## In4AlAsN2Sb2 [Cm]
GAM results
DOS within ~0.4 eV of E_F: 0.145 states/eV per atom

## Fe3Pt2Pd [P4/mmm]
r2SCAN results
DOS within ~0.4 eV of E_F: 0.621 states/eV per atom
spin polarisation near the Fermi level: -57.62 %
maximum atom-resolved spin moment: 3.289 Bohr magnetons